## iPrOH adsorbed on α-cristobalite SiO2(101) with 4.9 Si-CH3 per nm², coverage 0.61 per nm², intact
ωB97M-V//r2SCAN+rVV10 results
remark: not checked against measurements
adsorption energy, negative when adsorption is favourable: -0.47 eV

## InGaZnO$_4$ quenched into the amorphous state at 3 K ps⁻¹, In atom (bonded to 6 O; 3.48 Å from the defect) at an O vacancy holding one H (charge -1; as H on metal; the missing O was bonded to 2 In and 1 Zn; nearest metals Zn at 1.4 Å, Ga at 1.5 Å, In at 2.4 Å, Zn at 2.9 Å and Zn at 3.5 Å)
LAK on r2SCAN geometries results
remark: such values missed their lab check, which had only other elements; a learned potential made the glass; metals trap two of the electrons, and in HSE06 such forms are almost never as stable as charge +1
nuclear quadrupole interaction constant C_Q(¹¹⁵In): -126 MHz

## 4H-silicon carbide (space group P6$_3$mc, hexagonal), interstitial boron atom (B$_\text{i}$), 4H polytype, charge 0, spin 1/2, about Cs symmetry, nucleus: Si with 3 C at 1.86 to 1.89 Å and 1 B at 1.90 Å, 2.57 Å from the atom with the most spin
HSE results
remark: this charge is never the stable one; the isotropic part lacks core polarization
isotropic hyperfine constant a(²⁹Si): -151 MHz
anisotropic HF interaction constant b for ²⁹Si (defined by A∥ = a + 2b): -12.7 MHz

## product complex of the gas-phase ligand exchange MoCp2Cl2 + AlH3 → MoHCp2Cl + AlH2Cl, singlet
ωB97X-D3(BJ) results
S − S(separated reactants) at 298 K and 1 bar: -162.2 J/(mol K)
r(Cl–Al) for the extra bond linking the two reactants: 2.31 Å
Cl-Al Mayer bond order (extra bond between the reactants): 0.59
net charge of the first reactant fragment from Hirshfeld population analysis: 0.16 e

## orthorhombic Rh$_2$B (space group Pnma, orthorhombic), r2SCAN structure, axes b < a < c
PBEsol + Boltzmann transport with a constant relaxation time results
remark: the same calculation in r2SCAN missed its lab check on Hall coefficients for a constant mean free path; a component's sign depends on the scattering that is assumed
ordinary R$_H$ (B ∥ a, B → 0, 295 K): 0.092 ×10⁻¹⁰ m³/C
295 K ordinary Hall coeff. (low field, B along b, − for electrons, + for holes): -1.78 ×10⁻¹⁰ m³/C
R$_H$ (ordinary, B → 0, B ∥ c, T = 295 K, negative if electron-like): 2.41 ×10⁻¹⁰ m³/C
direction-averaged ordinary low-field Hall coefficient R$_H$ at 295 K (negative for electrons): 0.239 ×10⁻¹⁰ m³/C

## NH$_3$* on Ru(10$\bar{1}$5), 1.35 nm² cell
rev-vdW-DF2 results
remark: at best metastable in rev-vdW-DF2; the program warned about an electronic state
Φ at 8.9 adsorbates per nm²: 2.32 eV
Δq$_{Bader}$ per adsorbate (mean, negative for electron gain) at 8.9 nm⁻²: -0.05 e

## polar o-ZrO$_2$ with 6.25% of the cations replaced by Ge, (001) film at -3% biaxial strain, one quasi-random Zr30Ge2O64 cell, uniform polarization reversal with oxygen crossing the cation planes, through Pbcm
r2SCAN+rVV10 results
remark: not checked against measurements
ferroelectric switching barrier: 98.7 meV per formula unit
energy of the switched state relative to the initial state, with the dopant sites unchanged: 0.3 meV per formula unit
half the switched polarization along c: 72.3 μC/cm²

## initially bare NiAl(110), after adsorbing 13.0 H per nm², 0.92 nm² cell
r2SCAN+rVV10 results
remark: from a provisional projection
mean H-Ni ICOHP (added H bonded to 1 Al and 1 Ni): -1.68 eV
mean H-Ni bond order ICOBI (added H bonded to 1 Al and 1 Ni): 0.23
mean H-Al ICOHP (added H bonded to 1 Al and 1 Ni): -3.34 eV
mean H-Al bond order ICOBI (added H bonded to 1 Al and 1 Ni): 0.45

## periclase (magnesium oxide), bromine-on-oxygen substitution (Br$_\text{O}$), charge +1, no free-carrier scattering, 1e20 defects/cm³
r2SCAN + T-matrix and Boltzmann transport results
remark: this method missed its lab check on dopants that give free carriers
mode-averaged phonon scattering rate at 2 THz due solely to defect-induced mass disorder: 0.74 ns⁻¹
mode-averaged phonon scattering rate at 3 THz due solely to defect-induced mass disorder: 5.4 ns⁻¹
mode-averaged phonon scattering rate at 4 THz due solely to defect-induced mass disorder: 33 ns⁻¹
mode-averaged phonon scattering rate at 6 THz due solely to defect-induced mass disorder: 170 ns⁻¹
mode-averaged phonon scattering rate at 8 THz due solely to defect-induced mass disorder: 30 ns⁻¹
mode-averaged phonon scattering rate at 12 THz due solely to defect-induced mass disorder: 18 ns⁻¹

## La-doped m-ZrO$_2$ (P21/c), 6.25 cat% La, with 1.56% compensating O vacancies, clamped to the polar phase's (111) plane at +3% biaxial strain, in its own lowest orientation, one quasi-random Zr30La2O63 cell
GGA-PBEsol results
remark: not checked against measurements
orientationally averaged static dielectric constant, clamped cell: 23.2
static ε^S$_{33}$ in the film frame, long axis at ~55° and twofold axis at ~55° to the film normal, normal within the obtuse monoclinic angle: 22.9
one third of the trace of the optical dielectric tensor: 5.40
lowest principal static dielectric constant at constant strain: 19.3
intermediate principal component of the static permittivity tensor (clamped): 23.9
maximum principal static dielectric constant, strain-clamped: 26.4

## gaseous Hf(NEtMe)⁺, singlet, cation of: (ethylmethylamido)hafnium
r2SCAN-D4//ωB97X-D3(BJ) results
electronic energy of the triplet state with respect to the singlet state: 0.19 eV

## gaseous RuOF, name: fluorooxoruthenium
ωB97X-D3(BJ) results
remark: a ground state's spin is unsure
Ru–O interatomic distance: 1.609 Å
Ru–F interatomic distance: 1.838 Å
θ(F–Ru–O): 159 deg

## substrate-free film of 7 cation layers cut parallel to (11$\bar{2}$0) from a wurtzite-type AlN crystal (P63mc), bare
r2SCAN+rVV10 results
remark: not checked against measurements
average metal–nitrogen bond distance for surface N bonded to 3 cations: 1.81 Å
avg. Bader charge of surface N (CN = 3): -2.34 e

## product complex of the gas-phase oxygen transfer Ru(C6H6) + N2O → RuO(C6H6) + N2, triplet
ωB97M-V//ωB97X-D3(BJ) (ωB97X-V for some structures) results
remark: not checked against measurements
enthalpy relative to the separated reactants at 298 K: -287.0 kJ mol⁻¹

## bcc Mo(001) / Al-terminated CsCl-type NiAl(001) junction, listed from the bottom up, matched at 4:5 surface cells, strained by up to 0.8%, each crystal's close-packed rows turned from the last one's by 27°
RPBE results
remark: the same calculation in r2SCAN missed its lab check; an idealized interface
W$_{adh}$, NiAl on Mo: 3.06 J/m2

## gas-phase dissociation HfCp → Hf + Cp
PBE0-D3(BJ)//ωB97X-D3(BJ) results
remark: not checked against measurements; an atom's spin-orbit lowering may be too small
bond dissociation energy (BDE) at 0 K: 4.27 eV